Within transition-state theory on HSE06-D3(BJ)//r2SCAN+rVV10 with a CCSD(T) cluster correction, the reaction SiH3CH3(g) + H* → SiH2CH3* + H2(g) (exchange with a surface group; the two bonds swap partners) at a surface Ge atom next to Ge on H-terminated Si(001)-(2×1) (simulation cell of area 2.36 nm²) (remark: not checked against measurements) is found to have a log_10 r for barrier crossing from the gas phase (r in s⁻¹ per unoccupied site, p = 1 Torr, T = 400 °C) of -12.8, a log_10 r for barrier crossing from the gas phase (r in s⁻¹ per unoccupied site, p = 1 Torr, T = 600 °C) of -9.0, a log_10 r for barrier crossing from the gas phase (r in s⁻¹ per unoccupied site, p = 1 Torr, T = 800 °C) of -6.6, a log_10 r for barrier crossing from the gas phase (r in s⁻¹ per unoccupied site, p = 1 Torr, T = 1000 °C) of -4.9, a log10(k/s⁻¹) from the adsorbed state at 400 °C of -4.7 and a log10(k/s⁻¹) from the adsorbed state at 600 °C of -0.6.
gaseous IrOF (name: fluorooxoiridium) was studied in PBE0-D3(BJ)//ωB97X-D3(BJ) (remark: not checked against measurements), where its vertical ionisation energy (VIE) equals 10.58 eV, its adiabatic IE equals 10.54 eV, its EA_vert equals 2.20 eV, its EA_ad equals 2.49 eV and its first VDE of the corresponding monoanion equals 2.68 eV.
Cu on Zr's site in monoclinic ZrO2 [P21/c] (in its lowest form at each charge) was studied in DD-r2SCAN (remark: not checked against measurements), where its min eig(Pij), elastic dipole tensor, q = -3, EF − E_VBM = 0 (positive for expansion) equals 4.3 eV, its intermediate principal component of the defect elastic dipole in charge state -3, Fermi energy at the valence-band maximum, positive for a defect that expands the host equals 7.1 eV and its elastic dipole tensor, max. principal value (q = -3, EF at VBM, > 0 for expansion) equals 18.2 eV.
Within LAK on r2SCAN geometries, an In atom (bonded to 5 O; to 6 O without the defect; 2.64 Å from the defect) at an O vacancy holding one H (charge +1; as H on metal; the missing O was bonded to 1 In, 2 Ga and 1 Zn; nearest metals Ga at 2.0 Å, Ga at 2.2 Å, Zn at 2.2 Å, In at 2.6 Å and Ga at 2.9 Å) in amorphous phase of In-Ga-Zn-O with 2:3:1 cation stoichiometry (remark: such values missed their lab check, which had only other elements; a learned potential made the glass; includes a lasting rearrangement of the glass) is found to have a QCC C_Q for In-115 of -164 MHz.
Within HSE06 on r2SCAN geometries, an In atom (with a share of the trapped electrons; neighbours O at 2.16, 2.20, 2.30 and 2.37 Å; nearest metal In at 2.81 Å; 4.07 Å from the defect) at interstitial H (charge -1; as a hydroxyl; nearest metals In at 2.6 Å, In at 2.7 Å, In at 3.0 Å, In at 3.0 Å and In at 3.1 Å) in amorphous phase of In-Ga-Zn-O with 3:1:2 cation stoichiometry (remark: such values missed their lab check, which had only other elements; a learned potential made the glass; the structure isn't a minimum in HSE06; it may ionize in a larger cell; metals trap two of the electrons, and in HSE06 such forms are almost never as stable as charge +1; includes a lasting rearrangement of the glass) is found to have a QCC C_Q for In-115 of 279 MHz and an EFG asymmetry parameter η of 0.83.
L21 InZrNi2 (r2SCAN lattice parameters and atomic positions) was studied in LAK, where its average Fermi velocity equals 3.69 ×10⁵ m/s.
The V_{S}-H_{i} complex in tungstenite (tungsten disulfide) [P6_3/mmc, No. 194] (2H polytype, at the measured lattice, charge +1, C3v symmetry, atom: the defect's H, with 3 W as neighbours) was studied in r²SCAN, where its highest local vibrational mode (LVM) frequency with only this atom allowed to move equals 1105 1/cm, its second-highest vibrational wavenumber from the single-atom partial Hessian (all other atoms frozen) equals 832 1/cm and its ν̃_E (softest axis, all other atoms fixed) equals 820 1/cm.
Within r²SCAN, an O atom (bonded to 3 In and 1 Zn; 3.78 Å from the defect) at interstitial H (charge +1; as a hydroxyl; nearest metals Zn at 2.6 Å, Zn at 2.6 Å, Zn at 2.7 Å, In at 2.9 Å and Ga at 3.1 Å) in amorphous InGaZnO4 quenched at 270 K/ps (remark: such values missed their lab check; a learned potential made the glass) is found to have a ¹⁷O C_Q of -1.81 MHz and an EFG asymmetry parameter η of 0.82.
Within LC-ωPBE-D3(BJ)/SMD//B3LYP-D4, oxidative attack by aqueous H2O2 on the Ge–H bond of the Ge model cluster Ge(GeH3)2F-H (explicit solvation by 3 extra waters, 1 molar etchant, oxidation in more than one elementary step) (remark: this method missed its lab check) is found to have a ΔGRC relative to isolated reactants (T = 25 °C) of 28.5 kJ mol⁻¹, a Gibbs free energy of the intermediate (adduct) relative to the separated reactants at 25 °C of 68.8 kJ mol⁻¹, a free energy of the second transition state (formation of the H-O bond with cleavage of the Ge-H and O-O bonds) with respect to the isolated reactants at 25 °C of 164.3 kJ mol⁻¹ and a Gibbs free energy of the product complex relative to the separated reactants at 25 °C of -358.7 kJ mol⁻¹.
Within r2SCAN+rVV10//rev-vdW-DF2, the reaction chd* → cyclo[CH2CHCHCHCHCH]* + H* on Ni(111) (chd: 1,3-cyclohexadiene) (remark: the same calculation in rev-vdW-DF2 missed its lab check) is found to have an activation energy (Ea) relative to the adsorbed reactant state of 0.11 eV and an apparent activation barrier, referenced to the gas-phase reactant of -1.85 eV.
Within HSE06 on r2SCAN geometries, an In atom (bonded to 6 O at 2.08 to 2.32 Å) in amorphous In-Ga-O with In:Ga = 1:5 (quenched structure 1, no defects) (remark: such values missed their lab check, which had only other elements; a learned potential made the glass) is found to have a QCC C_Q for In-115 of 260 MHz.
Within PBE0-D3(BJ)//ωB97X-D3(BJ), gaseous SiH(NHMe) (name: hydrido(methylamido)silicon) (remark: not checked against measurements) is found to have a vertical ionisation energy (VIE) of 8.52 eV and an adiabatic IE of 8.12 eV.
dissociative electron attachment to gas-phase HfF2(OH)2 yielding HfF(OH)2⁻ + F was studied in ωB97M-V//ωB97X-D3(BJ) (remark: not checked against measurements), where its thermodynamic threshold (T = 0 K) equals 6.27 eV.
Within ωB97M-V/SMD//B3LYP-D4, H2SO4-assisted hydrolysis of the Si–O bond in Si(OSiH3)2(CH3)-OSiH3 (a low-k organosilicate cluster model) in aqueous solution (associative route in 1 M pre-associated etchant with 3 extra explicit solvent waters) (remark: this method missed its lab check) is found to have a ΔG‡ at 25 °C (maximum rise in G from the reactants or any prior minimum) of 83.4 kJ mol⁻¹ and a log₁₀(k_TST/s⁻¹) per bond (25 °C, [preassociated etchant] = 1 M) of -1.8.
Within RPBE//r2SCAN+rVV10, a full inhibitor layer of 1,2-ethanedithiol (bound by ethanedithiol → C2H5S2* + ½ H2) on clean (0001) facet of Ru (supercell area 1.57 nm², surface density 3.2 molecules per nm²) (remark: r2SCAN+rVV10 missed its lab check on layers' densities and losses) is found to have a mean reaction energy, ΔE_rxn, per molecule of -1.51 eV and an energy change on re-adsorption of the most loosely bound inhibitor molecule of -1.06 eV.
Within r²SCAN, a vacancy of O in HfZrO4 [Pc] (polar orthorhombic phase, Hf and Zr in alternate (001) planes, charge +2, on the O site with 2 Hf at 2.04 to 2.14 Å and 1 Zr at 2.17 Å) is found to have a Bader charge of one O atom 2.2 Å from the defect center of -1.36 e, a Bader charge of one Hf atom 2.3 Å from the defect center of 2.60 e, a Bader charge of one Hf atom 2.4 Å from the defect center of 2.61 e, a Bader charge of one Zr atom 2.4 Å from the defect center of 2.63 e, a Bader charge of one O atom 2.4 Å from the defect center of -1.35 e and a Bader charge of one O atom 2.5 Å from the defect center of -1.34 e.
Within HSE, Cr on Si's site in β-Si3N4 [P63/m] (charge +1, spin 1/2, about Cs symmetry, nucleus: N with 2 Si at 1.76 Å and 1 Cr at 1.79 Å, 1.79 Å from the atom with the most spin) is found to have a Np↑ − Np↓ in the atom's PAW sphere of 0.013 electrons.
Within r2SCAN on r2SCAN+rVV10 geometries, 2H-WS2 (space group P63/mmc) doped with 2.3×10²¹ cm⁻³ vanadium occupying 12.5% of the tungsten sites (neutral dopants periodically arranged in the layered bulk, cell fixed to the undoped r2SCAN+rVV10 one, spin-orbit interaction omitted) (remark: not checked against measurements) is found to have a projection of the CBM state onto V of 18 % and a CBM exchange splitting ΔEex (minority − majority) of 0.012 eV.
H_i defect in amorphous Ga-Zn oxide, cation ratio Ga:Zn = 5:1 (mean over 13 sites with 1 Ga + 1 Zn around the site, Fermi level at the conduction band minimum, against ½H2) was studied in HSE (remark: a learned potential made the glass; not checked against measurements), where its formation energy in charge state -1 (hydride configurations only for charge -1) equals 0.50 eV.
Pca2₁ ZrO2 with Lu on 12.5% and Nb on 12.5% of the cation sites (zero stress, single Zr24Lu4Nb4O64 SQS, single domain, axis 1 ∥ long axis, axis 3 ∥ P (fluorite reference)) was studied in r2SCAN+rVV10 (remark: not checked against measurements), where its elastic stiffness constant C11 equals 339 GPa, its elastic stiffness constant C22 equals 368 GPa, its elastic stiffness constant C33 equals 356 GPa, its elastic stiffness constant C23 equals 118 GPa, its elastic stiffness constant C13 equals 96 GPa and its elastic stiffness constant C12 equals 128 GPa.
A Ni_{C} center in dimolybdenum carbide [Pbcn, No. 60] was studied in r²SCAN (remark: not checked against measurements), where its solution energy of Ni relative to bulk Ni and diamond equals 3.80 eV.
An O atom (bonded to 2 In and 2 Ga; 2.90 Å from the defect) at interstitial H (charge +1; as a hydroxyl; nearest metals Zn at 2.2 Å, Zn at 2.6 Å, In at 2.6 Å, In at 2.7 Å and In at 2.8 Å) in amorphous phase of In-Ga-Zn-O with 4:2:3 cation stoichiometry was studied in r²SCAN (remark: such values missed their lab check; a learned potential made the glass), where its ¹⁷O C_Q equals 3.79 MHz and its EFG asymmetry parameter η equals 0.37.
Off-center Cl on the Ru site in RuSi [Pm-3m, No. 221] was studied in RPBE + defect scattering theory (remark: not checked against measurements), where its residual resistivity per atomic percent in the dilute limit equals 21.8 μΩ cm per at.%.
Within HISS, a Hg_{Hf} center in baddeleyite-type hafnium oxide (overall spin moment 1 μB when the defect charge is -1, 0 μB when it is -2) (remark: the host also self-traps holes; such values missed their lab check) is found to have an Eem^vert (h⁺ capture, initial q = -2) of 0.90 eV and a vertical photoionisation energy for hole release from charge state -1 of 2.94 eV.
Within r²SCAN, the C_{Al}-C_{Al} complex in alpha-alumina [R-3c, No. 167] (charge +2, Ci symmetry, atom: the other of the defect's two C, with 3 O as neighbours) is found to have a highest local vibrational mode (LVM) frequency with only this atom allowed to move of 1297 1/cm, a second-highest vibrational wavenumber from the single-atom partial Hessian (all other atoms frozen) of 1172 1/cm and a ν̃_E (softest axis, all other atoms fixed) of 734 1/cm.
the CCl2 + F⁺ dissociation channel of isolated CFCl2⁺ was studied in ωB97M-V//ωB97X-D3(BJ) (remark: not checked against measurements), where its E_diss at 0 K equals 13.49 eV.
The P_{Si}-O_{i} complex in 4H-silicon carbide (4H polytype, charge 0, spin 1/2, on the hexagonal site of Si, about Cs symmetry, nucleus: C with 1 P at 1.83 Å and 3 Si at 1.84 to 1.90 Å, 1.83 Å from the atom with the most spin) was studied in r2SCAN on HSE06 geometries (remark: this charge is never the stable one; in a test radical the isotropic part was over 25% off the all-electron value), where its ¹³C Fermi contact term a equals 69.1 MHz and its anisotropic ¹³C HFC A_aniso (A∥ = A_iso + 2A_aniso) equals 5.96 MHz.
Sr-site-substituted SrTiO3 in the perovskite structure (1 Ba per 4 f.u.) ((110)-oriented Pm film, misfit strain um = 0%, pseudocubic lattice vectors ordered a ≤ b) was studied in r2SCAN+rVV10 (remark: not checked against measurements; for one orientation of the dopants; omits the quantum motion that keeps real SrTiO3 non-polar; includes local shifts around the defects), where its mean polar displacement Δ_Ti along a equals 0.059 Å, its average polar displacement of Ti along b equals 0.059 Å and its average polar shift of Ti in the c direction equals 0.055 Å.
Within rev-vdW-DF2, SiCl3CH3 on the silicon-terminated (021) surface of C49-phase TiSi2 (lattice parameters a < c < b) is found to have a d_C–H of the adsorbed species of 1.10 Å, a d_C–Si of the adsorbed species of 1.85 Å and a longest Si-Cl bond length in the adsorbate of 2.06 Å.
Within ωB97M-V/SMD//B3LYP-D4, the transition state in the aqueous cleavage of the Hf-O bond of Hf(OH)3-OY(OH)2(H2O) (a cluster model of doped or mixed HfO2) by OH⁻ (3 further explicit waters, etchant at 1 mol/L, hydrolysis; at this point: Hf-O breaks) is found to have a bond order (Wiberg) of the Hf–O linkage to the departing fragment of 0.08, a partial charge on the central Hf from IAO population analysis of 1.71 e and a q_IAO(leaving O) of -0.95 e.
Within HSE06 on r2SCAN+rVV10 geometries, a 3-layer stack of MoSi2N4 in AbBcBbA CaAbAaC AbBcBbA stacking (stacking written from the bottom layer up, anion sites capitalized) (remark: not checked against measurements) is found to have a vacuum-aligned VBM at Γ (upper-side vacuum) of -5.718 eV, a contribution of layer 1 from the bottom to the valence band maximum of 6 %, a contribution of layer 2 from the bottom to the valence band maximum of 88 %, a contribution of layer 3 from the bottom to the valence band maximum of 6 %, a CBM energy at the K point referenced to the top-surface vacuum level of -3.492 eV and a share of the CBM partial charge density in layer 1 from the bottom of 50 %.
monoclinic (P21/c) ZrO2 with Gd on 12.5% of the cation sites, Si on 6.25% of the cation sites and compensating vacancies on 3.12% of the O sites (stress-free, one quasi-random Zr26Gd4Si2O62 cell) was studied in DFT-LDA (remark: not checked against measurements), where its smallest pseudocubic lattice constant equals 5.146 Å, its length of the middle pseudocubic axis equals 5.166 Å and its long-axis lattice parameter of the pseudocubic cell equals 5.281 Å.